DFT results

Within r2SCAN+rVV10, the added Al atom (originally bonded to 5 F) carrying 1 THF on α-AlF3(01-12) with one added AlF3 unit (1.92 nm² cell) (remark: a state may be metastable) is found to have a Bader charge on Al of 2.63 e, a total net charge on the ligands (Bader) of 0.06 e, an outward displacement Δz of the aluminum atom of 0.28 Å, a shortest Al-surface bond distance, d_min of 1.78 Å and a Nb(Al–surface), remaining of 3.